First-principles data

Crystal, Symmetry, System, Functional, Remark, Result
monoclinic TiIrAu, No. 12, "(100)-oriented surface, 17.4 Å thick layer", DFT-HSE06, -, density of states within about 0.2 eV of the Fermi level 0.487 states/eV per atom
monoclinic Ti₇Mn₂, No. 12, -, r2SCAN+rVV10, -, density of states within about 0.2 eV of the Fermi level 0.900 states/eV per atom
CoSn2, I4/mcm, "(100) surface, 6.3 Å film", DFT-PBEsol, -, density of states within about 0.2 eV of the Fermi level 0.757 states/eV per atom
orthorhombic Ag₃Sn, No. 44, "(100)-oriented surface, 9.4 Å thick layer", HISS, doubtful, density of states within about 0.2 eV of the Fermi level 0.358 states/eV per atom
tetragonal Ba₈Ca, No. 139, "(100)-oriented surface, 19.1 Å thick layer", vdW-DF-cx, -, density of states within about 0.2 eV of the Fermi level 1.270 states/eV per atom
Ti2TaMo3, -, "(110) film, about 9 Å thick, with W for the outermost Ti", HISS, -, density of states within about 0.2 eV of the Fermi level 0.572 states/eV per atom
rhombohedral ordered Hf₀.₅Ti₀.₅N, No. 166, "(112̄0)-oriented surface, 4.6 Å thick layer", DFT-r2SCAN, -, density of states within about 0.2 eV of the Fermi level 0.604 states/eV per atom
Zr₂ZnAl, -, "(010) film, ~8 Å thick, indexed on the ordered crystal's axes, outermost Al replaced by Sn", optPBE-vdW, -, density of states within about 0.2 eV of the Fermi level 1.206 states/eV per atom
monoclinic Hf₂TiMoSi₂, No. 11, "(100)-oriented surface, 13.8 Å thick layer", r2SCAN+SOC, -, density of states within about 0.2 eV of the Fermi level 0.552 states/eV per atom
tetragonal Mn₈Co, No. 139, "(100)-oriented surface, 11.0 Å thick layer", DFT-PBEsol, "doubtful: the cells may be in different spin or electronic states, so their differences needn't come from the stated change", density of states within about 0.2 eV of the Fermi level 1.077 states/eV per atom
Ru2CuAl3, P4/nmm, "(100) surface, 4.2 Å film", HSE12s, -, density of states within about 0.2 eV of the Fermi level 0.484 states/eV per atom
Sr₂CoPtO₆, -, "(100) film, roughly 8 angstroms thick", DFT-HSE06, -, density of states within about 0.2 eV of the Fermi level 0.085 states/eV per atom; spin polarisation near the Fermi level 99.98 %; largest spin moment on one atom 2.518 μB